DFT results

crystal & case & theory & remark & LTC at 300 K with the defect modelled solely by changes in interatomic force constants [W/m-K] \\
\hline
4H-SiC & Y-on-Si substitution, polytype 4H, cubic (k) Si site, charge state -1, N$_{def}$ = 1E20 cm^-3, direction-averaged, carrier scattering of phonons omitted & HSE06 (partly with r2SCAN force constants) + T-matrix and Boltzmann transport & the same calculation in r2SCAN missed its lab check on dopants that give free carriers; the defect's scattering is probably a little low; from a small supercell, whose images affect the defect strongly & 206 \\